First-principles data

Calculations on a C atom (in C11H24HfN3; bonded to H, 2 C and Hf; one of 5 alike) of reacted HfCp(NMe2)3 (turned into C11H24HfN3 (with H from the slab, on O)) on β-Si₃N₄ (0001) with surface densities of 6.0 nm⁻² for OH and 6.0 nm⁻² for NH (coverage 0.67 per nm²) with PBEsol ΔSCF on r2SCAN+rVV10 geometries (remark: its lab check passed, but had no case like this; the surface is metastable, as it has a lower form; other products may be lower) yield a binding energy Eb of the carbon 1s level with respect to the vacuum level of the surface without adsorbates (calibrated to one measured line) of 289.71 eV.
With HSE06 ΔSCF on r2SCAN+rVV10 geometries, we obtain for a C atom (in a molecule with no bond to the surface; bonded to 2 H, N and C; one of 2 alike) of intact adsorbed SiH3(NEt2) on hydroxylated α-cristobalite SiO₂(101) (single silanols, 4.9 OH/nm²) (coverage 0.61 per nm²) (remark: its lab check passed, but had no case like this) a binding energy Eb of the carbon 1s level with respect to the vacuum level of the surface without adsorbates (calibrated to one measured line) of 291.18 eV.
With HSE06 ΔSCF on r2SCAN+rVV10 geometries, we obtain for a C atom (bonded to 3 H and C; one of 6 alike) of intact adsorbed Mo(NtBu)2(NMe2)2 on amorphous Al₂O₃ surface with OH at an areal density of 7.2 nm⁻² (coverage 0.45 per nm²) (remark: its lab check passed, but had no case like this; one small patch, and a learned potential made the glass; the surface is metastable, as it has a lower form; at best metastable, as a reacted form is lower; a bond of the surface opens) a binding energy Eb of the carbon 1s level with respect to the vacuum level of the surface without adsorbates (calibrated to one measured line) of 290.26 eV.
With r2SCAN ΔSCF on r2SCAN+rVV10 geometries, we obtain for a C atom (bonded to 2 H and C, and to Hf of the surface) of intact adsorbed AlEt3 on fluorinated (-111) surface of monoclinic HfO₂ with 18.3 F atoms per nm² (coverage 0.76 per nm²) (remark: its lab check passed, but had no case like this; the surface is metastable, as it has a lower form; partly dissociated, with a bond stretched by over 18%; a bond of the surface opens) a binding energy Eb of the carbon 1s level with respect to the vacuum level of the surface without adsorbates (calibrated to one measured line) of 290.26 eV.
Calculations on a C atom (bonded to 2 F and 2 C; one of 4 alike) of intact adsorbed octafluorocyclobutane on bare monoclinic-phase ZrO₂ (-111) substrate (coverage 0.75 per nm²) with HSE06 ΔSCF on r2SCAN+rVV10 geometries (remark: its lab check passed, but had no case like this) yield a binding energy Eb of the carbon 1s level with respect to the vacuum level of the surface without adsorbates (calibrated to one measured line) of 296.97 eV.